## PbCd4TeSe4 in Cm
HSE06 hybrid DFT results
remark: doubtful: it includes the strain energy of another functional's geometry
energy of mixing from PbCd4Te5 and PbCd4Se5 in the Imm2 structure: 2.48 meV/atom